First-principles data

Formula, Space group, System, Functional, Remark, Result, measured
(11-20) Ag3Al4 surface, "R-3m, #166", film 5.9 angstroms in thickness, PBEsol, "doubtful: the cells may differ in a second way, such as a distortion that only some of them made, so their differences needn't come from the stated change", D(E) averaged from about 0.2 eV below to about 0.2 eV above E_F 0.254 states/eV per atom, -
Nb4SnC2S, P-6m2, "neutral Sn vacancy, 32-atom cell", BEEF-vdW, -, D(E) averaged from about 0.4 eV below to about 0.4 eV above E_F 0.472 states/eV per atom, -
La2PtAs2, P63/mmc, "(10-10) surface, 3.8 Å film", r²SCAN+D3(BJ)-ATM+SOC, -, electron affinity (EA) 2.69 eV, -
Ag3Cu4, "Cm, #8", -, PBEsol, -, bulk modulus B 140 GPa, -
(100) ScAlGe surface, "Cmcm, #63", film 5.9 angstroms in thickness, r2SCAN, -, surface energy γ 1.36 J m-2, -
(001) scheelite-type SrCrO4 surface, -, film 9.2 angstroms in thickness, HSE06, -, theoretical band gap 4.00 eV, bulk SrCrO4 (P21/c): band gap = 2.44 eV
(11-20) InGa4N2As3 surface, "R3m, #160", film 3.7 angstroms in thickness, N12, -, theoretical band gap 1.85 eV, -
Sc2RuZn4, P4/nmm, "Cu substituting for Zn, 1 in 16", HSE06, -, D(E) averaged from about 0.4 eV below to about 0.4 eV above E_F 0.277 states/eV per atom, -
(100) PdAu2In surface, "I-4m2, #119", film 10.3 angstroms in thickness, optB86b-vdW, doubtful, D(E) averaged from about 0.2 eV below to about 0.2 eV above E_F 0.465 states/eV per atom, -
Ba3Al2GeSi, -, "(100) film, slab thickness of about 11 Å, indexed in the ordered cell, Al atoms nearest the surface replaced with Mg", vdW-DF2, -, workfunction 2.30 eV, -
CaMnFeGe2, I-4m2, "(100) surface, 5.8 Å film", HSE12s, -, net spin moment 1.22 Bohr magnetons per atom, -
Ba2SrAlO, P4/mmm, -, r2SCAN, -, atomic volume 31.1 Å^3/atom, -
In2B2PSb3, "P-4m2, #115", -, MS2, -, D(E) averaged from about 0.4 eV below to about 0.4 eV above E_F 0.099 states/eV per atom, -
Sr2GeTe4, "Ama2, #40", "neutral Te vacancy (V_Te) (site 2 of 3), pure-element reservoirs, 28-atom supercell", r2SCAN, -, defect formation energy 1.70 eV, -
WIr3Co2, -, "(110) film, slab thickness of about 8 Å, indexed in the ordered cell, Co atoms nearest the surface replaced with Ni", r2SCAN, -, net spin moment 0.54 Bohr magnetons per atom, -
UMn4P2, "P42/mnm, #136", -, HISS, -, theoretical band gap 0.00 eV, -